Q: What does PBEsol give for Zr substituting for Ti (3-fold site) in Ti2MoC2Si (space group P63mc) (1 in 16)?
A: The ΔE_sub is 0.36 eV.

Q: What does vdW-DF2 give for the (010) face of monoclinic lead zinc sulfide (Pb3Zn2S5) (space group C2/m, No. 12) (8.2 Å thick) (remark: doubtful: it includes the strain energy of another functional's geometry)?
A: The surface formation energy is 0.18 J/m2.

Task: estimate the HSE06+D3 result for a sheet of SnSe5 (space group C2/m) (4 layers).
Answer: electron affinity (EA) 5.12 eV

Task: estimate the rVV10 result for Ir_Hf in monoclinic hafnium sulfide (HfS3) (space group P2_1/m, No. 11) (with 12.5% iridium).
Answer: calculated largest Eg near the Fermi energy 0.935 eV and calculated occupied-unoccupied gap 0.000 eV
As measured, undoped HfS3 (ZrSe3 type, P21/m) has an optical gap of 2.8 eV (optical absorption).

Task: estimate the rVV10 result for monoclinic hafnium platinum sulfide (HfPt3S8) (space group C2/m, No. 12) (remark: doubtful: differences from other cells or methods may come from unequal k-meshes, smearings or other settings).
Answer: effective mass of electrons 0.35 m0

Q: What does r2SCAN give for Pb substituting for Al in LiCd2AlSe4 (space group I-4) (1 in 5)?
A: The ΔE_sub is 2.40 eV.

Q: What does PBEsol give for orthorhombic rubidium barium tantalum oxide (RbBa2TaO5) (space group Immm, No. 71) (remark: doubtful)?
A: The effective mass of electrons is 1.61 m0.

Task: estimate the PBEsol result for Mo_Fe in monoclinic hafnium iron antimonide (Hf5FeSb2) (space group C2/c, No. 15) (1/4 substitution).
Answer: ΔE_sub 0.88 eV

Task: estimate the PET-OMat-S (machine-learned potential) result for Si substituting for Ga in Ni3Zn3Ga (space group R-3m) (1 in 4).
Answer: ΔE_sub -0.10 eV

Q: What does LDA give for Y_Cu⁰ in orthorhombic yttrium copper oxide (Y3CuO) (space group Cmcm, No. 63) (30-atom supercell, referenced to the pure elements) (remark: doubtful: it includes the strain energy of another functional's geometry)?
A: The formation enthalpy is 1.54 eV.

Task: estimate the SCAN+rVV10 result for Pb_As in tetragonal SrFe2PAs (space group I4mm, No. 107) (1/5 substitution).
Answer: N(E) within ~0.4 eV of EF 0.648 states/eV per atom

Task: estimate the r2SCAN+rVV10 result for the (110) surface of MgNi2Ga (space group P4/mmm) (4.1 Å film).
Answer: surface formation energy 1.50 J/m2